Calculations on orthorhombic LiCsSO4 [Pnma, no. 62] with vdW-DF-cx yield a formation enthalpy of -1.98 eV per atom.